With r2SCAN+D3(BJ), we obtain for ScSb3STe5 in Pm a ρ of 5.771 g/cm3, a mean nearest-neighbour (NN) spacing of 2.820 Å, a lattice parameter a of 7.352 Å, a unit-cell parameter b of 4.130 Å, a c of 10.54 Å and a β angle of the conventional unit cell of 103.8 deg.

With DFT-r2SCAN, we obtain for YCo2SiAs in I4mm a ρ of 6.826 g/cm3, a mean nearest-neighbour (NN) spacing of 2.426 Å, a lattice parameter a of 3.960 Å, a c of 9.613 Å and an average distance from the As site to its 5 nearest neighbors of 2.364 Å.

Calculations on ZrCu2Sn2 in I4/mmm with DFT-r2SCAN yield a ρ of 8.007 g/cm3, a mean nearest-neighbour (NN) spacing of 2.676 Å, a lattice parameter a of 3.963 Å, a c of 12.04 Å and an average distance from the Sn site to its 5 nearest neighbors of 2.604 Å.

With DFT-PBEsol, we obtain for V2W in C2/m a ρ of 11.43 g/cm3, a mean nearest-neighbour (NN) spacing of 2.576 Å, a lattice parameter a of 9.601 Å, a unit-cell parameter b of 3.032 Å, a c of 6.040 Å and a β angle of the conventional unit cell of 109.2 deg.

With DFT-PBEsol, we obtain for HgPbS in P3m1 a ρ of 9.111 g/cm3, a mean nearest-neighbour (NN) spacing of 2.864 Å, a lattice parameter a of 4.171 Å, a c of 5.320 Å and an average distance from the Pb site to its 6 nearest neighbors of 3.000 Å.

With DFT-r2SCAN, we obtain for HgAu5Cu2 in I4/mmm a ρ of 16.47 g/cm3, a mean nearest-neighbour (NN) spacing of 2.841 Å, a lattice parameter a of 5.681 Å, a c of 8.201 Å, an average bond length from Au to its 12 closest atoms of 2.860 Å and an average bond length from Hg to its 12 closest atoms of 2.860 Å.

Calculations on Zn2LaSi2 in P4/mmm with DFT-r2SCAN yield a ρ of 5.772 g/cm3, a mean nearest-neighbour (NN) spacing of 2.603 Å, a lattice parameter a of 4.141 Å, a c of 5.465 Å and an average distance from the Zn site to its 8 nearest neighbors of 2.762 Å.

With DFT-r2SCAN, we obtain for NbHf2SiC4 in P3m1 a ρ of 7.769 g/cm3, a mean nearest-neighbour (NN) spacing of 2.032 Å, a lattice parameter a of 3.393 Å, a c of 11.28 Å and an average distance from the Hf site to its 4 nearest neighbors of 2.144 Å.